| compound | symmetry | system | theory | remark | highest zone-center phonon frequency [cm⁻¹] |
|---|---|---|---|---|---|
| C2F6S | P21/m | at 3 GPa | r2SCAN+D3(BJ) | without LO-TO splitting | 1856 |